r²SCAN predicts that a largely disordered Ba3Ir gate on a-ZrO2, with 2 O/nm² at the interface (remark: a learned potential made the glass; this method failed its lab check) has an effective work function of 3.274 eV.
r²SCAN gives a crystalline ScVN2 gate on a-HfO2, with 7 O/nm² at the interface (remark: a learned potential made the glass; this method failed its lab check) an effective work function of 5.321 eV.
r²SCAN predicts that a crystalline NbTa gate on a-Al2O3 (remark: a learned potential made the glass; this method failed its lab check) has an effective work function of 3.951 eV.
r²SCAN predicts that a crystalline Ni3Ti gate on a-ZrO2, with 7 O/nm² at the interface (remark: a learned potential made the glass; this method failed its lab check) has an effective work function of 4.246 eV.
r²SCAN predicts that a crystalline Nb3TaC4 gate on a-ZrO2 (remark: a learned potential made the glass; this method failed its lab check) has an effective work function of 4.059 eV.
r²SCAN gives a crystalline W3MoC4 gate on a-ZrO2, with 2 O/nm² at the interface (remark: a learned potential made the glass; this method failed its lab check) an effective work function of 4.680 eV.
r²SCAN gives a crystalline Zr gate on a-HfO2, with 4.5 O/nm² at the interface (remark: a learned potential made the glass; this method failed its lab check) an effective work function of 3.516 eV.
r²SCAN gives a crystalline TaYN2 gate on a-ZrO2 (remark: a learned potential made the glass; this method failed its lab check) an effective work function of 3.558 eV.
r²SCAN gives a largely disordered NiPb gate on a-ZrO2 (remark: a learned potential made the glass; this method failed its lab check) an effective work function of 4.123 eV.
r²SCAN gives crystalline W3HfN4 on amorphous HfSiO4 with 7 O/nm² between them (remark: a learned potential made the glass; this method failed its lab check) an effective work function of 5.275 eV.
r²SCAN gives a crystalline WAlN2 gate on a-HfO2, with 4.5 O/nm² at the interface (remark: a learned potential made the glass; this method failed its lab check) an effective work function of 4.301 eV.
r²SCAN gives crystalline TiWC2 on amorphous HfO2 (remark: a learned potential made the glass; this method failed its lab check) an effective work function of 4.287 eV.
r²SCAN predicts that a crystalline W3MoC4 gate on a-Al2O3 (remark: a learned potential made the glass; this method failed its lab check) has an effective work function of 4.193 eV.
r²SCAN gives a crystalline Nb3Ir gate on a-HfO2, with 4.5 O/nm² at the interface (remark: a learned potential made the glass; this method failed its lab check) an effective work function of 4.093 eV.
r²SCAN gives crystalline IrRe on amorphous Al2O3 (remark: a learned potential made the glass; this method failed its lab check) an effective work function of 4.958 eV.
r²SCAN predicts that a largely disordered Cd3Ti gate on a-HfSiO4, with 4.5 O/nm² at the interface (remark: a learned potential made the glass; this method failed its lab check) has an effective work function of 4.397 eV.
r²SCAN predicts that a crystalline Ti3VN4 gate on a-HfO2, with 7 O/nm² at the interface (remark: a learned potential made the glass; this method failed its lab check) has an effective work function of 5.713 eV.
r²SCAN predicts that crystalline Y on amorphous ZrO2 with 7 O/nm² between them (remark: a learned potential made the glass; this method failed its lab check) has an effective work function of 3.294 eV.
r²SCAN predicts that a W3Fe gate on a-ZrO2 (remark: a learned potential made the glass; this method failed a lab check: effective work function on HfO₂) has an effective work function of 4.009 eV.
r²SCAN gives a crystalline Mo3HfN4 gate on a-Al2O3, with 4.5 O/nm² at the interface (remark: a learned potential made the glass; this method failed its lab check) an effective work function of 5.460 eV.
r²SCAN predicts that a largely disordered Ba3Ru gate on a-ZrO2, with 7 O/nm² at the interface (remark: a learned potential made the glass; this method failed its lab check) has an effective work function of 3.419 eV.
r²SCAN gives a Co3Ga gate on a-Al2O3 (remark: a learned potential made the glass; this method failed a lab check: effective work function on HfO₂) an effective work function of 4.279 eV.
r²SCAN predicts that a CoNb gate on a-ZrO2 (remark: a learned potential made the glass; this method failed a lab check: effective work function on HfO₂) has an effective work function of 3.961 eV.
r²SCAN gives a crystalline TiWN2 gate on a-Al2O3, with 7 O/nm² at the interface (remark: a learned potential made the glass; this method failed its lab check) an effective work function of 5.596 eV.
r²SCAN gives a crystalline NbTc gate on a-ZrO2, with 2 O/nm² at the interface (remark: a learned potential made the glass; this method failed its lab check) an effective work function of 3.982 eV.
r²SCAN predicts that a Zn3Ru gate on a-ZrO2 (remark: a learned potential made the glass; this method failed a lab check: effective work function on HfO₂) has an effective work function of 3.751 eV.
r²SCAN gives a Ga gate on a-HfSiO4 (remark: a learned potential made the glass; this method failed a lab check: effective work function on HfO₂) an effective work function of 4.253 eV.
r²SCAN gives an In3Mo gate on a-Al2O3 (remark: a learned potential made the glass; this method failed a lab check: effective work function on HfO₂) an effective work function of 3.942 eV.
r²SCAN predicts that a crystalline HfMoC2 gate on a-HfSiO4, with 4.5 O/nm² at the interface (remark: a learned potential made the glass; this method failed its lab check) has an effective work function of 4.237 eV.
r²SCAN gives a crystalline Hf gate on a-Al2O3, with 2 O/nm² at the interface (remark: a learned potential made the glass; this method failed its lab check) an effective work function of 3.499 eV.
r²SCAN gives an Al3Hf gate on a-ZrO2 (remark: a learned potential made the glass; this method failed a lab check: effective work function on HfO₂) an effective work function of 3.685 eV.
r²SCAN predicts that crystalline W3Be on amorphous ZrO2 with 2 O/nm² between them (remark: a learned potential made the glass; this method failed its lab check) has an effective work function of 4.147 eV.